Li2Mn(O2)3 (R-3, No. 148)
functional: r2SCAN+U
atomic volume: 10 Å³ per atom